Calculated properties

| crystal | space group | theory | result |
|---|---|---|---|
| Mg6AuSn2 | Immm | DFT (r2SCAN) | density of states at the Fermi energy 0.41 per eV per atom |
| BaMgBe2(BO3)2F2 | P-3c1 | r²SCAN shifted to the HSE06 gap | photon energy at which the direct absorption coefficient reaches 1 μm⁻¹ 8.39 eV; calculated absorption onset energy minus bandgap 0.15 eV; photon energy at which the direct absorption coefficient reaches 10 μm⁻¹ 8.84 eV; coefficient of direct absorption for 589 nm light 0.00 per μm; ideal PCE at 0.5 μm absorber thickness (direct transitions only) 0.0 % |